Simulation summary

Calculations on the Fe–Mo pair (neutral atoms, isolated) (lowest electronic state found, head-on collision, by centre-of-mass energy) with scalar-relativistic r2SCAN (remark: not checked against measurements) yield a minimum interatomic separation R_min in a collision at 1000 eV of 0.596 Å and a minimum interatomic separation R_min in a collision at 3000 eV of 0.4159 Å.
Calculations on F on C's site at the C core of the basal 30° Shockley partial in SiC (P63mc) (4H polytype, Burgers vector 1/3⟨1-100⟩, line along ⟨11-20⟩, glide plane (0001), core structure: glide set, with its core atoms paired along the line, one defect per 12.3 Å of line) with HSE06 on r2SCAN geometries (remark: the same calculation in r2SCAN missed its lab check in Si) yield an E_b to the dislocation (E_b > 0 attractive), E_F − E_VBM = 0.46 eV of 2.58 eV and an E_b to the dislocation (E_b > 0 attractive), E_F − E_VBM = 2.39 eV of 4.38 eV.
Calculations on In4PbBi3 (I4/mcm) (r2SCAN structure) with r2SCAN + SOC + Boltzmann transport with a constant relaxation time (remark: the same calculation in r2SCAN missed its lab check on Hall coefficients for a constant mean free path; without dispersion, so weakly bound layers or chains may lie too far apart; so anisotropic that a polycrystal's value can lie far from the mean) yield an ordinary Hall coefficient R_0 at 295 K in a weak field parallel to a (negative for electron-like carriers) of 5.51 ×10⁻¹⁰ m³/C, an initial slope dρ_H/dB of the ordinary Hall resistivity at 295 K for B ∥ c (negative if electron-like) of 2.24 ×10⁻¹⁰ m³/C and a low-field ordinary Hall constant at 295 K, averaged over field directions (positive if hole-like) of 4.42 ×10⁻¹⁰ m³/C.
Calculations on a Si vacancy near the interface of SiO2 on 4H-SiC(11-20) (2.2 Å into the 4H-SiC from interface 2, at a site bonded to 4 C, Fermi level at the VBM of 4H-SiC, against Si) with hybrid DFT (HSE06) (remark: one site in one model; the defect moves or rebonds away from this site; includes a wider rearrangement of the stack; not checked against measurements) yield a defect formation energy in charge state +2 of 0.84 eV, a defect formation energy in charge state +1 of 2.04 eV, a defect formation energy in charge state 0 of 4.56 eV, a defect formation energy in charge state -1 of 6.65 eV and a defect formation energy in charge state -2 of 9.85 eV.
With RPBE on rescaled PBEsol geometries, we obtain for manganese as a solute on the (111) face of cubic copper (No. 225) (unreconstructed, with the B step (close-packed, with a triangular microfacet), on the vicinal (332) surface with terraces 11.7 Å wide, one Mn per 7.6 Å of step, with Mn in place of a top-layer Cu atom at the step's foot) a Mn magnetic moment of 3.8 Bohr magnetons.
With transition-state theory on optB88-vdW//r2SCAN+rVV10, we obtain for the reaction C-H* + RuO4 → C-(RuO4·H)* at a full inhibitor layer of (dimethylamino)trimethylsilane (bound by SiMe3(NMe2) + H* → SiC3H9* + C2H7N; 0.7 per nm²) on methyl-functionalized amorphous SiO2 (model of SiOCH) with 2.8 Si-CH3/nm² and 1.4 OH/nm² (1.45 nm² cell, gas at 10 Pa) (remark: not checked against measurements; one patch of a glass that a learned potential made; the slab may have a lower form; with estimated vibrations) an Arrhenius parameter E_a for the rate constant from the adsorbed state at 250 °C of 1.28 eV, a log k (base 10, k in s⁻¹) for the surface reaction from the adsorbed state at 250 °C of -0.5, a log10 of the back-reaction rate constant in s⁻¹ at 250 °C of 0.7 and a log10 of the forward rate per site in s⁻¹ at 250 °C, ignoring the reverse reaction of -6.0.
With harmonic transition-state theory on optB88-vdW//rev-vdW-DF2, we obtain for the surface reaction Al(CH3CH(CH2)CH3)2I(ads) → Al(CH3CH(CH2)CH3)I(ads) + CH3CH(CH2)CH3(ads) on Al3Sc(111) with mixed Al/Sc termination (remark: the same calculation in rev-vdW-DF2 missed its lab check on barriers; an adsorbate has partly split) a log10 k_f(200 °C) in s⁻¹ of 5.0, a log10 k_f(300 °C) in s⁻¹ of 6.3 and a log10 k_f(400 °C) in s⁻¹ of 7.2.
Calculations on Y in place of Hf paired with a vacancy of O at the 180° domain wall on (100) in polar orthorhombic (Pca21) HfO2 (with the tetragonal pattern kept and the polar layers in register, charge +1, defect at (0, 0, 0) and (0.25, -0.25, 0.25) of the non-polar parent's cell, 3-fold O site, one defect per 51 Å² of wall, wall moving with oxygen staying in its cation tetrahedron) with PBEsol on r2SCAN+rVV10 geometries (remark: not checked against measurements; the defect changes its form as the wall passes; a layer can be half reversed, so the wall's places are only nominal; the wall slides freely from some places; the fixed cell favours places midway through a step; depends on the cell's width; uncorrected for its images' field, which can attract the wall) yield an overall DW propagation barrier across the defect site (easier direction) of 0.767 eV and an overall barrier to wall passage through the defect, higher-barrier direction of 0.892 eV.
With scalar-relativistic r2SCAN, we obtain for the B–Rh pair (neutral atoms, isolated) (lowest electronic state found, head-on collision, by centre-of-mass energy) (remark: not checked against measurements) a minimum interatomic separation R_min in a collision at 1000 eV of 0.3823 Å and a minimum interatomic separation R_min in a collision at 3000 eV of 0.2428 Å.
Calculations on the C54 TiSi2(001)/TiSi2(001) interface with 3.4 O atoms/nm² (listed from the bottom up, close-packed rows parallel, with a the shortest axis and c the longest) with DFT-PBEsol (remark: the same calculation in r2SCAN missed its lab check; an idealized interface; the parted faces rebuild) yield a work of separation W_sep at the weakest plane of 2.99 J/m^2.
With LAK on r2SCAN geometries, we obtain for an In atom (neighbours O at 2.07, 2.12, 2.21, 2.21, 2.25 and 2.37 Å; nearest metal Ga at 3.08 Å; 3.73 Å from the defect) at an O vacancy holding one H (charge 0; as H on metal; the missing O was bonded to 2 In, 1 Ga and 1 Zn; nearest metals Zn at 2.0 Å, In at 2.3 Å, In at 2.3 Å, Ga at 2.3 Å and Ga at 3.3 Å) in amorphous indium gallium zinc oxide with an atomic ratio of In:Ga:Zn = 4:1:1 (remark: not checked against measurements; a learned potential made the glass; it may ionize in a larger cell; the isotropic part lacks core polarization; this form is never the stable one in HSE06) a Fermi contact term for ¹¹⁵In of 63.8 MHz, a smallest-magnitude principal value of the ¹¹⁵In hyperfine tensor of 63.2 MHz, a middle eigenvalue of the In-115 hyperfine matrix (ordered by magnitude) of 63.8 MHz and a ¹¹⁵In HFCC (largest-magnitude principal component) of 64.5 MHz.
Calculations on polar orthorhombic ZrO2 (space group 29) with cation-site Ba at 6.25% and compensating O vacancies on 3.12% of the O sublattice ((001) film at -2% biaxial strain, one quasi-random Zr30Ba2O62 cell, single domain, axis 1 the long one and 3 along the polarization as counted from fluorite) with r2SCAN+rVV10 (remark: not checked against measurements; functionals disagree widely) yield a d33,eff of a clamped film along the film normal of -3.28 pm/V.
Calculations on silver at the silicon position in hexagonal pentatitanium trisilicide (No. 193) (rich limits set by the pure elements or spontaneous vacancies, ignoring other compounds) with DFT (r2SCAN) (remark: not checked against measurements) yield a defect formation energy of dissolved Ag, Ti-rich chemical potentials, bulk Ag reference of 0.84 eV and a defect formation energy of dissolved Ag, Si-rich chemical potentials, bulk Ag reference of 3.01 eV.
With r2SCAN+rVV10, we obtain for sphalerite-structure Ga0.75Sc0.25N:Al (8.33 at.% of cations) (stress-free, one quasi-random Ga32Sc12Al4N48 cell) an average effective coordination number of N of 3.9 and a mean bond distance of N to its bonded neighbours of 1.974 Å.
Calculations on wurtzite Zn0.67Mg0.33O with uncompensated vacancies on 6.25% of the O sites (stress-free, one quasi-random Zn32Mg16O45 cell) with r2SCAN+rVV10 yield a ρ of 4.878 g cm⁻³, an effective polar phonon frequency perpendicular to c of 424 cm⁻¹ and a c-axis effective polar phonon wavenumber of 395 cm⁻¹.
With PBEsol on HSE06 geometries, we obtain for the germanium–vacancy pair in elemental silicon-I (charge -1, spin 3/2, about C3v symmetry, nucleus: Si with 4 Si at 2.36 to 2.37 Å, 6.54 Å from the atom with the most spin, mean of 3 alike) (remark: the ground state is unsure) a site spin magnetisation (Voronoi-cell integration) of 0.030 electrons.